| Crystal | Space group | Case | Method | Computed minimum vertical band gap [eV] |
|---|---|---|---|---|
| ordered InGa0.5Al0.5O3 | P-6m2, hexagonal | uniaxial strain ε = +1.6% along [0001] | HSE06@PBE | 3.382 |